Computed values

Q: What does ωB97X-D3(BJ) give for the reactant complex of the gas-phase ligand exchange TaBr5 + Al(N(CH3)2)3 → Ta(N(CH3)2)Br4 + Al(N(CH3)2)2Br (spin-zero state)?
A: The distance between the Ta and Br atoms whose bond is broken in the reaction is 2.51 Å, the MBO(Ta–Br) for the bond broken during the reaction is 0.99, the distance between the Al and N atoms whose bond is broken in the reaction is 1.82 Å, the MBO(Al–N) for the bond broken during the reaction is 0.98, the Ta-N bond distance (bond that forms during the reaction) is 4.00 Å and the tantalum-nitrogen bond order from Mayer analysis for the bond that the reaction forms is 0.05.

Task: estimate the RPBE//rev-vdW-DF2 result for the reaction Co(CO)3(NO)* → Co(CO)2(NO)* + CO* on Si-terminated CoSi2(111) precovered with 3.6 CO per nm² (1.12 nm² cell) (remark: any barrier to entering the layer is left out).
Answer: TS energy vs. gas-phase reactant 1.43 eV

Q: What does r2SCAN+rVV10 give for a 180°-rotated PbCl₂ homobilayer of CdI₂ type in the AbC AcB stacking (bottom-up stacking notation, uppercase anions) (remark: not checked against measurements)?
A: The potential step (top vacuum minus bottom vacuum) is -99.8 mV, the electrostatic potential offset Δφ of the upper layer relative to the lower (averaged over atomic positions) is -98.7 mV and the interlayer charge transfer (electrons moved from the lower to the upper layer) is 1.87 ×10¹² cm⁻².

Q: What does r2SCAN give for an O atom (bonded to 2 Ga and 1 Zn; 2.86 Å from the defect) at an O vacancy with one H 2.6 Å away (charge -1; as H on metal; the missing O was bonded to 2 In and 2 Zn; the metals nearest to the vacant site are In at 1.6 Å, In at 2.0 Å, Zn at 2.2 Å, Zn at 2.3 Å and Ga at 3.4 Å) in low-density amorphous InGaZnO₄ (5.24 g/cm³) (remark: not checked against measurements; a learned potential made the glass; metals trap two of the electrons, and in HSE06 such forms are almost never as stable as charge +1; without the cell's charged background, about 0.2 eV higher per unit of positive charge; with the core hole its sign may differ)?
A: The O 1s BE shift (initial state only) vs. mean O BE of the defect-free film is -0.38 eV and the initial-state O 1s core-level binding energy shift relative to the same atom in the defect-free structure is 0.23 eV.